Simulation summary

GGA-PBE predicts that the point defect V_Cr⁰ in CrTaO₄ (Cmmm) (in-plane biaxial strain of -3%, (001)-oriented ({001} in the tetragonal setting), supercell size 24 atoms) has an average displacement of first-nearest-neighbor atoms away from the defect site of 0.194 angstrom and a maximum host-atom displacement Δr_max of 0.332 angstrom. HSE06@PBE gives the (11-20) surface of Cd2SSe (P3m1) (8.6 Å film) an electron affinity of 4.1 eV. GGA-PBE predicts that the (100) surface of PtNiSi2 (Pmn21) (3.5 Å film) has an average distance from each atom to its closest neighbor of 2.249 angstrom, a slab thickness between the outermost nuclei of 1.794 angstrom and a shortest nearest-neighbor distance of 2.201 angstrom. In experiments on TiO2 (rutile, P42/mnm), the mean surface energy is 2.2 J/m² (anhydrous surface). MACE-MPA-0 (machine-learned potential) gives a (001) slab of TiO₂(B) (12.5 Å thick layer) a surface energy per unit area of 0.3 J/m2. HSE06@PBE gives SiGe5N8 (R-3m) a calculated band gap of 3.3 eV. DFT-LDA gives the point defect Sb_S in ordered GaTe₀.₂₅S₀.₂₅Se₀.₅ (P3m1) (sublattice concentration 1/4) (remark: doubtful: it includes the strain energy of another functional's geometry) a substitution energy of 1.7 eV. GGA-PBE gives the point defect Cd_Zn (site 1 of 2) in 4H-ZnS (sublattice concentration 1/16) a cell parameter a of 3.867 angstrom, a c-axis length of 12.66 angstrom, an average bond length at the dopant site (4 nearest neighbors) of 2.505 angstrom and an atomic volume change ΔΩ/Ω0 of 1.641 %. r2SCAN+rVV10+SOC predicts that a 2D sheet of SnPtS₂Se₂ (C2/m) (1L nanosheet) has an ionization potential of 5.8 eV. GGA-PBE gives ordered Ta₀.₅Nb₀.₅N (Imm2) an electronic DOS in a window of about ±0.4 eV centered on the Fermi energy of 0.090 states/eV per atom, a Hill-averaged shear modulus GH of 228.2 GPa, a modulus of elasticity (Hill average) of 555.1 GPa and a ν_VRH of 0.216. GGA-PBEsol predicts that B₁₂P₆As₃Bi₂Sb (Pm) has a volume per atom of 14 Å3/atom. r2SCAN+rVV10 predicts that YTaGa₂As₂ (F222) has an electronic DOS in a window of about ±0.4 eV centered on the Fermi energy of 0.417 states/eV per atom. LAK gives AlBN₂ (Cm) a calculated band gap of 3.8 eV. GGA-PBEsol predicts that the (100) surface of Ca4Bi2O (I4/mmm) (4.7 Å film) has an electron affinity of 2.6 eV. GGA-PBEsol gives the point defect V_Ge⁰ in ordered Ge₀.₅Sn₀.₅O₂ (Cmmm) (24 atoms per supercell) a net magnetic moment of the simulation cell (spin only) of 3.991 μ_B and a largest atomic spin magnetic moment of 0.345 μ_B. HSE06@PBE gives an ordered Ga₀.₇₅Al₀.₂₅P₀.₇₅As₀.₂₅(010) slab (Cm) (5.9 Å thick layer) a calculated minimum direct band gap of 1.293 eV. PET-OMAD-S (machine-learned potential) gives the (11-20) surface of Zr2CN (R-3m) (6.5 Å film) a surface energy per unit area of 3.1 J/m2. GGA-PBE predicts that a thin (101̄0)-oriented layer of InAs (slab thickness of about 8 Å) has an electron affinity of 4.1 eV. GGA-PBE gives a RbAgHfTe₃(010) slab (P2₁/m) (4.2 Å thick layer) an ionization potential of 5.2 eV. GGA-PBEsol gives the (001) surface of ErP (Fm-3m) (5.6 Å film) (remark: not the ground state) an electronic DOS in a window of about ±0.2 eV centered on the Fermi energy of 3.190 states/eV per atom, a spin polarization near EF of -91.95 % and a largest atomic spin magnetic moment of 2.671 μ_B. GGA-PBEsol gives the point defect As_S (next to 1 Cd and 3 Zn) in Cd₄Zn₂S₃Se₃ (P3m1) (sublattice concentration 1/9) (remark: doubtful: the moment doesn't fit the electron count, so bands are partly filled on this k-mesh) a net magnetic moment of the simulation cell (spin only) of 0.556 μ_B and a largest atomic spin magnetic moment of 0.111 μ_B. PW91 predicts that a CoNiB₂(100) slab (C2/m) (3.6 Å thick layer) has a work function Φ of 4.7 eV. DFT-LDA predicts that BaSnGe₂ (Cmcm) (remark: doubtful) has a N(EF) of 0.348 states/eV per atom. GGA-PBE gives an IrRhZnGe(110) slab (F4̄3m) (8.6 Å thick layer) a work function Φ of 5.0 eV. PBE+D3(BJ) gives a 2D sheet of ZrTe₂ (P3̄m1) (N = 2 layers) an energy of cleavage of 0.6 J/m2. As measured, Li2SO4 (P21/c) has a formation enthalpy of -343.33 kcal/mol (β). GGA-PBE predicts that beta-Li₂SO₄ (P2₁/c) has a formation energy from the elements of -1.8 eV/atom. r2SCAN+D3(BJ) gives a 2D sheet of γ-GaSe (R3m) (N = 2 layers) an average distance from each atom to its closest neighbor of 2.446 angstrom, a thickness between the outermost atoms of 12.80 angstrom and an average interlayer spacing of 8.049 angstrom. PBE+D3(BJ) gives WSSe (R3m) a volume per atom of 19 Å3/atom. GGA-PBEsol gives a NiFe(100) slab (C2) (8.1 Å thick layer) a magnetic moment of 1.7 μB/atom. DFT-LDA predicts that the point defect V_S⁰ (next to 3 Tl) in TlGaSSe (P3m1) (32-atom supercell, referenced to the pure elements) (remark: doubtful: it includes the strain energy of another functional's geometry) has a defect formation energy of 1.7 eV. In experiments on Tl (phase not stated), the mean surface energy is 0.56 J/m² (553 K). WC predicts that the (11-20) surface of Tl (P63/mmc) (8.6 Å film) (remark: doubtful: it includes the strain energy of another functional's geometry) has a surface energy per unit area of 0.4 J/m2. GGA-PBEsol gives an α-Zr(101̄0) slab (P6₃/mmc) (13.8 Å thick layer) an electronic DOS in a window of about ±0.2 eV centered on the Fermi energy of 1.274 states/eV per atom. GGA-PBE gives a ScBN₂(001) slab (C2/m) (14.6 Å thick layer) an average distance from each atom to its closest neighbor of 1.657 angstrom, a slab thickness between the outermost nuclei of 12.79 angstrom and a shortest nearest-neighbor distance of 1.422 angstrom.